Calculated properties

## hydroxylated m-HfO$_2$(001) slab with 7.6 bridge-bonded OH per nm² of surface, N atom (in C11H24N3Zr; bonded to 2 C and Zr, and to Hf of the surface) of reacted ZrCp(NMe2)3 (turned into C11H24N3Zr (with H from the slab, on Hf and O)), surface coverage 0.95 nm⁻²
PBEsol ΔSCF on r2SCAN+rVV10 geometries results
remark: not checked against measurements; other products may be lower
core-level N 1s binding-energy shift (relative to N bonded to 2 C and Zr in gaseous ZrCp(NMe2)3, a mean over 3 such atoms): 0.10 eV

## β-Si3N4 [P63/m], Mg on Si's site next to Si on N's site, charge -1, on the N site with 3 Si at 1.73 Å, atom: N with 2 Si at 1.63 to 1.64 Å and 1 Mg at 1.94 Å, 1.9 Å from the defect
PBEsol ΔSCF on r2SCAN geometries results
remark: such values missed their lab check
core-level N 1s binding-energy shift (relative to the same site in the perfect crystal): -2.26 eV
core-level N 1s binding-energy shift (relative to the mean over N's sites in the perfect crystal): -2.16 eV